- orthorhombic Al2B2GaN5 (Imm2), silicon-for-gallium substitution (Si_{Ga}), 1 in 5: DFT (LDA) (remark: doubtful: the cells may differ in a second way, such as a distortion that only some of them made, so their differences needn't come from the stated change) calculated widest DOS gap near the Fermi level EF 2.733 eV
- rhombohedral Ca3MoO6 (R-3): DFT-PBEsol average volume per atom 14 Å³/atom
- tetragonal CoFeRh2Ti8 (I4/mmm): SOGGA11 average volume per atom 15 Å³/atom
- Sc2V2GeSi (P4mm), Hf substituting for Sc (5-fold site), 25% Hf: DFT (LDA) density of states N(E) averaged over approximately EF ± 0.4 eV 0.845 states/eV per atom, total magnetic moment per cell 0.000 Bohr magnetons, largest single-site spin moment (m_max) 0.000 Bohr magnetons